Calculated properties

With r2SCAN+rVV10, we obtain for a Cl atom (in Cl4Nb; bonded to Nb) of reacted NbCl5 (split into Cl4Nb (on Hf and O) and Cl (on Hf)) on bare monoclinic HfO2(-111) (coverage 0.76 per nm²) (remark: other products may be lower) a bonded Cl–Nb distance of 2.28 Å and a height relative to the topmost heavy atom of the surface before adsorption of 3.4 Å. With ωB97M-V//ωB97X-D3(BJ), we obtain for the gas-phase dissociation HfCl3(SMe)⁺ → HfCl3 + SMe⁺ (rearranged) (remark: not checked against measurements) a dissociation energy (T = 0 K) of 2.48 eV. With rev-vdW-DF2, we obtain for CHCCHO adsorbed on the Rh (100) facet a d_min(C–Rh), adsorbate C to surface Rh of 1.98 Å, a d_min(O–Rh), adsorbate O to surface Rh of 2.13 Å, a length of the C–H bond in the adsorbed state of 1.10 Å, a r(C–C) within the adsorbate of 1.43 Å and a length of the C–O bond in the adsorbed state of 1.36 Å. With optB88-vdW//rev-vdW-DF2, we obtain for the reaction Si2H6* → 2 SiH3* on Co/Si-terminated CoSi(100) precovered with 1.3 iPr-amd per nm² (1.56 nm² cell, iPr-amd: N,N'-diisopropylacetamidinate) (remark: the same calculation in rev-vdW-DF2 missed its lab check on clean surfaces' barriers; it may split as it lands; the barrier may be too high, as the path starts above the reactants' lowest state) an ETS − EIS, with the adsorbed reactant as initial state of 1.17 eV. With LAK on r2SCAN geometries, we obtain for an O atom (bonded to 1 Ga and 2 Zn; 3.97 Å from the defect) at interstitial H (charge +1; as a hydroxyl; nearest metals Zn at 2.4 Å, Zn at 2.6 Å, Ga at 2.6 Å, In at 2.8 Å and Ga at 2.8 Å) in amorphous multicomponent oxide with In, Ga and Zn cations in a mole ratio of 1:1:2 (remark: such values missed their lab check; a learned potential made the glass) a C_Q (e²qQ/h) of ¹⁷O of 3.93 MHz. With HSE06 on r2SCAN geometries, we obtain for an O atom (bonded to 2 Ga and 1 Zn; 2.34 Å from the defect) at an O vacancy (charge 0; the missing O was bonded to 3 Ga; nearest metals Ga at 1.2 Å, Ga at 1.7 Å, Ga at 2.6 Å, Ga at 3.1 Å and Ga at 3.1 Å) in amorphous Ga-Zn oxide (Ga:Zn = 5:1) (remark: such values missed their lab check; a learned potential made the glass; includes a lasting rearrangement of the glass) a C_Q (e²qQ/h) of ¹⁷O of 5.41 MHz. With RPBE//rev-vdW-DF2, we obtain for the surface reaction NiF2_ads → NiF_ads + F_ads on NiSi(010) terminated by both Ni and Si atoms (axis convention b < a < c) (remark: this method puts whole depositions too far uphill) a reaction energy for separately adsorbed reactants and products of -1.53 eV. With rev-vdW-DF2//r2SCAN+rVV10, we obtain for initially clean Nb(110) after adsorption of 19.6 N atoms per nm² (0.92 nm² cell) (remark: r2SCAN+rVV10 missed its lab check on level shifts) an electron work function of 4.89 eV and a change in surface work function compared with the surface before modification of 0.17 eV. With r2SCAN+rVV10, we obtain for the band of the N-H stretch of hydrogen-bonded NH bonded to two Si (one mode per cell) at the reacting site after the step Ru(dmbd)(CO)3 → Ru(dmbd)(CO)2* + CO (dmbd = 2,3-dimethylbutadiene) on NH2/NH-terminated β-Si3N4(0001) (6.0 NH2 nm⁻², 6.0 NH nm⁻²) (1.5 nm² cell) (remark: such values missed their lab check in r2SCAN+rVV10; the product may have lower forms; rough for a hydrogen-bonded group) an anharmonic wavenumber ν̃_anh (Morse approximation) of 3357 cm^-1. Calculations on wurtzite Al0.75Sc0.25N with Hf on 6.25% of the cation sites and compensating vacancies on 2.08% of the cation sites ((0001) film at -1% biaxial strain, one quasi-random Al32Sc12Hf3N48 cell, lowest unconstrained path found for polarization reversal in 48 formula units) with HSE06 on r2SCAN+rVV10 geometries yield a theoretical bandgap energy (at the transition state) of 3.59 eV. Calculations on the band of the bend of OH bonded to two Al (mixed with the rock of CH3 bonded to Al; the 2nd highest in wavenumber of 3 such; 2 modes per cell) at the reacting site after the step O-SiMe3* + Al2Me6 → O-Al2Me5* + SiMe4 (earlier: SiMe3(NMe2) binds at O-H and loses NMe2 as HNMe2) on hydroxylated α-Al2O3(0001), with 15.3 bridging OH per nm² (1.4 nm² cell) with rev-vdW-DF2 (remark: such values missed their lab check in r2SCAN+rVV10; the product may have lower forms; less sure, as it couples to atoms that were held) yield an intensity-weighted mean harmonic frequency of 853 cm^-1. Calculations on GaAs (F-43m) at a substitutional Ti doping level of 6.9×10²⁰ cm⁻³ (Ga-site dopant fraction x = 3.12%) (periodic array of neutral dopants, at the undoped r2SCAN lattice, site symmetry -42m, no spin-orbit coupling) with TASK on r2SCAN geometries (remark: not checked against measurements; another form is close in energy, and other methods may prefer it) yield a relative conduction band velocity at EF assuming one electron per dopant (doped over undoped, with the dopant-array band-folding correction) of 0.89, a conduction-band spectral weight after unfolding, at the energy one electron per impurity atom would reach of 75 %, a Ti character of the conduction band at the Fermi level corresponding to one electron per dopant of 9.8 % and a site-projected conduction-band weight (replaced atom, before doping, at the level reached with one electron per dopant) of 1.9 %.